WC gives Pd₂PtTe₃Se₃ [R3, #146] a formation energy of -0.4 eV/atom.
PBEsol predicts that KAsO₃ [R3̄, #148] has a formation energy of -1.6 eV/atom.